Calculated properties

[GGA-PBEsol] Nb2Sn3Pb (Fdd2, No. 43): bulk modulus B = 104 GPa
[PET-OMat-S (machine-learned potential)] TbCuAs2 (P4/nmm, No. 129), neutral terbium vacancy defect (v_{Tb}), 32-atom cell, from the pure elements: energy of formation = 4.57 eV
[WC] hcp Y (P63/mmc): computed energy gap = 0.00 eV [expt.: band gap = 0 eV (α, a metal, no gap)]
[PET-OMat-S (machine-learned potential)] V3PtN (C2/m, No. 12): bulk modulus B = 226 GPa
[HSE12s] FePt2Au (R-3m), (11-20) surface, 6.9 Å film: computed energy gap = 0.00 eV
[r2SCAN+SOC] Hf3C2Sb (P6_3/mmc, No. 194), neutral interstitial hafnium (Hf_{i}), 36-atom cell: DOS within ~0.4 eV of E_F = 0.330 states/eV per atom
[r²SCAN] MgYPd4Sn2 (R-3m, No. 166), (10-10) face, 6.7 Å film: DOS within ~0.2 eV of E_F = 0.499 states/eV per atom
[HISS] La2ScPt4Ga3 (P-4m2, No. 115), neutral platinum vacancy defect (v_{Pt}) (site 3 of 3), 30-atom cell: DOS within ~0.4 eV of E_F = 0.525 states/eV per atom
[r2SCAN+rVV10] KBa2BiO5 (Immm, No. 71): conduction-band effective mass = 0.74 m_e
[r²SCAN] BaCa2Au2 (Cmc2_1, No. 36), barium-site strontium (Sr_{Ba}), 1 in 6: substitutional energy = 0.00 eV
[vdW-DF2] LaRuPdSi2 (I-4m2, No. 119): DOS within ~0.2 eV of E_F = 0.573 states/eV per atom
[MACE-MPA-0 (machine-learned potential)] Ti6Co5Cu (Immm, No. 71): lowest ω_opt(Γ) (< 0 if imaginary) = 35.99 1/cm